Calculated properties

Q: What does transition-state theory on ωB97M-V//r²SCAN+rVV10 give for bis(ethylcyclopentadienyl)ruthenium adsorbed on a full inhibitor layer of HCOOH (bound by HCOOH + NH2* → CHO2* + NH3; 4.3 per nm²), less one molecule per cell, on amorphous Si₃N₄ surface with 4.3 NH₂ nm⁻² and 4.3 NH nm⁻² (1.16 nm² cell) (remark: not checked against measurements; crowded by its periodic images; one patch of a glass that a learned potential made; the slab has a lower form; with estimated vibrations)?
A: The Arrhenius activation energy of molecular desorption (250 °C) is 1.03 eV, the log10 of the rate constant of molecular desorption in s⁻¹ (150 °C) is 5.9, the log10 of the rate constant of molecular desorption in s⁻¹ (250 °C) is 8.3 and the log10 of the rate constant of molecular desorption in s⁻¹ (350 °C) is 9.9.

Task: estimate the transition-state theory on r²SCAN+rVV10 result for RuO4 adsorbed on a full inhibitor layer of pyridine (bound by pyridine → pyridine*; 2.5 per nm²), less one molecule per cell, on clean Ru(0001) (1.57 nm² cell) (remark: not checked against measurements; with estimated vibrations).
Answer: Arrhenius activation energy of molecular desorption (250 °C) 4.61 eV, log10 of the prefactor of molecular desorption in s⁻¹ (250 °C) 17.7, log10 of the rate constant of molecular desorption in s⁻¹ (150 °C) -37.3, log10 of the rate constant of molecular desorption in s⁻¹ (250 °C) -26.7 and log10 of the rate constant of molecular desorption in s⁻¹ (350 °C) -19.6

Task: estimate the transition-state theory on r²SCAN+rVV10 result for (tert-butylimido)tris(dimethylamido)tantalum adsorbed on a-SiO₂ (4.1 OH/nm²) (1.45 nm² cell) (remark: not checked against measurements; one patch of a glass that a learned potential made; the slab has a lower form).
Answer: Arrhenius activation energy of molecular desorption (250 °C) 1.33 eV, log10 of the prefactor of molecular desorption in s⁻¹ (250 °C) 20.2, log10 of the rate constant of molecular desorption in s⁻¹ (150 °C) 4.3, log10 of the rate constant of molecular desorption in s⁻¹ (250 °C) 7.4, log10 of the rate constant of molecular desorption in s⁻¹ (350 °C) 9.4 and log10 of the rate constant of molecular desorption in s⁻¹ (450 °C) 10.9

Q: What does transition-state theory on r²SCAN+rVV10 give for HfCl4 adsorbed on a full inhibitor layer of benzaldehyde (bound by benzaldehyde → C7H5O* + ½ H2; 2.0 per nm²), less one molecule per cell, on clean W(110) (1.48 nm² cell) (remark: not checked against measurements; with estimated vibrations)?
A: The Arrhenius activation energy of molecular desorption (250 °C) is 2.92 eV, the log10 of the prefactor of molecular desorption in s⁻¹ (250 °C) is 18.3, the log10 of the rate constant of molecular desorption in s⁻¹ (150 °C) is -16.5, the log10 of the rate constant of molecular desorption in s⁻¹ (250 °C) is -9.8 and the log10 of the rate constant of molecular desorption in s⁻¹ (350 °C) is -5.3.

Task: estimate the transition-state theory on r²SCAN+rVV10 result for aniline adsorbed on TiN(111), with a full layer of NH in the places of the next N (0.93 nm² cell) (remark: not checked against measurements).
Answer: Arrhenius activation energy of molecular desorption (250 °C) 0.49 eV, log10 of the prefactor of molecular desorption in s⁻¹ (250 °C) 16.4, log10 of the rate constant of molecular desorption in s⁻¹ (150 °C) 10.5, log10 of the rate constant of molecular desorption in s⁻¹ (250 °C) 11.7, log10 of the rate constant of molecular desorption in s⁻¹ (350 °C) 12.4 and log10 of the rate constant of molecular desorption in s⁻¹ (450 °C) 12.9

Q: What does transition-state theory on optB88-vdW//r²SCAN+rVV10 give for MoCl5 adsorbed on a full inhibitor layer of butanal (bound by butanal → C4H7O* + ½ H2; 5.9 per nm²), less one molecule per cell, on clean Mo(110) (1.54 nm² cell) (remark: not checked against measurements; each molecule is taken to wait as the bound ion; the adsorbed precursor is ionized, so this holds only at about one per cell; with estimated vibrations)?
A: The Arrhenius activation energy of molecular desorption (400 °C) is 1.52 eV, the log10 of the rate constant of molecular desorption in s⁻¹ (250 °C) is 2.2, the log10 of the rate constant of molecular desorption in s⁻¹ (400 °C) is 5.5 and the log10 of the rate constant of molecular desorption in s⁻¹ (550 °C) is 7.5.

Q: What does transition-state theory on rev-vdW-DF2//r²SCAN+rVV10 give for HfCl4 adsorbed on a full inhibitor layer of trimethoxy(propyl)silane (bound by Si(nPr)(OMe)3 + H* → SiC5H13O2* + CH4O; 2.5 per nm²), less one molecule per cell, on a-HfO₂ (6.7 OH/nm²) (1.19 nm² cell) (remark: not checked against measurements; one patch of a glass that a learned potential made; with estimated vibrations)?
A: The Arrhenius activation energy of molecular desorption (250 °C) is 1.48 eV, the log10 of the rate constant of molecular desorption in s⁻¹ (150 °C) is 0.4, the log10 of the rate constant of molecular desorption in s⁻¹ (250 °C) is 3.8 and the log10 of the rate constant of molecular desorption in s⁻¹ (350 °C) is 6.1.

Q: What does transition-state theory on r²SCAN+rVV10 give for MoCl5 adsorbed on a full inhibitor layer of aniline (bound by aniline → C6H6N* + ½ H2; 3.4 per nm²), less one molecule per cell, on bare WC(0001), ending in W (0.88 nm² cell) (remark: not checked against measurements; with estimated vibrations)?
A: The Arrhenius activation energy of molecular desorption (400 °C) is 3.97 eV, the log10 of the prefactor of molecular desorption in s⁻¹ (400 °C) is 19.0, the log10 of the rate constant of molecular desorption in s⁻¹ (250 °C) is -19.3, the log10 of the rate constant of molecular desorption in s⁻¹ (400 °C) is -10.7 and the log10 of the rate constant of molecular desorption in s⁻¹ (550 °C) is -5.3.

Q: What does transition-state theory on HSE06-D3(BJ)//r²SCAN+rVV10 give for MoCl5 adsorbed on a full inhibitor layer of pyrrole (bound by pyrrole + OH* → C4H4N* + H2O; 2.7 per nm²) on a-Al₂O₃ (7.2 OH/nm²) (1.11 nm² cell) (remark: not checked against measurements; one patch of a glass that a learned potential made; the slab has a lower form; with estimated vibrations)?
A: The Arrhenius activation energy of molecular desorption (400 °C) is 1.62 eV, the log10 of the rate constant of molecular desorption in s⁻¹ (250 °C) is 3.8, the log10 of the rate constant of molecular desorption in s⁻¹ (400 °C) is 7.3 and the log10 of the rate constant of molecular desorption in s⁻¹ (550 °C) is 9.5.

Task: estimate the transition-state theory on rev-vdW-DF2//r²SCAN+rVV10 result for tricarbonyl(trimethylenemethane)ruthenium adsorbed on native copper oxide modeled as Cu₂O(100) with 5.6 bridging OH nm⁻² (1.43 nm² cell) (remark: not checked against measurements).
Answer: Arrhenius activation energy of molecular desorption (250 °C) 0.45 eV, log10 of the rate constant of molecular desorption in s⁻¹ (150 °C) 11.6 and log10 of the rate constant of molecular desorption in s⁻¹ (250 °C) 12.6

Task: estimate the transition-state theory on ωB97M-V//r²SCAN+rVV10 result for HfCl4 adsorbed on a-TiO₂ (4.1 OH/nm²) (1.46 nm² cell) (remark: not checked against measurements; one patch of a glass that a learned potential made).
Answer: Arrhenius activation energy of molecular desorption (250 °C) 2.09 eV, log10 of the rate constant of molecular desorption in s⁻¹ (150 °C) -7.3, log10 of the rate constant of molecular desorption in s⁻¹ (250 °C) -2.5, log10 of the rate constant of molecular desorption in s⁻¹ (350 °C) 0.7 and log10 of the rate constant of molecular desorption in s⁻¹ (450 °C) 3.0

Q: What does transition-state theory on optB88-vdW//r²SCAN+rVV10 give for bis(ethylcyclopentadienyl)ruthenium adsorbed on a full inhibitor layer of (dimethylamino)trimethylsilane (bound by SiMe3(NMe2) + H* → SiC3H9* + C2H7N; 2.5 per nm²) on non-crystalline RuO₂ skin on Ru(0001) carrying 3.8 OH groups per nm² (native oxide of ruthenium, modelled) (1.57 nm² cell) (remark: not checked against measurements; its electronic state is in doubt; one patch of a glass that a learned potential made; with estimated vibrations)?
A: The Arrhenius activation energy of molecular desorption (250 °C) is 0.83 eV, the log10 of the rate constant of molecular desorption in s⁻¹ (150 °C) is 8.4, the log10 of the rate constant of molecular desorption in s⁻¹ (250 °C) is 10.3 and the log10 of the rate constant of molecular desorption in s⁻¹ (350 °C) is 11.5.